Simulation summary

SiSO4 (space group C2) was studied in r2SCAN+rVV10, where its ρ_calc equals 2.13 g/cc, its ΔE vs. competing phases equals 44 meV per atom and its energy of cohesion equals 5.24 eV atom⁻¹.